Computed values

PBEsol predicts that monoclinic ordered AgAl0.25In0.75Se2 (space group No. 5) has a ΔE_mix vs. I-42d AgInSe2 and I-42d AgAlSe2 of 4.124 meV/atom.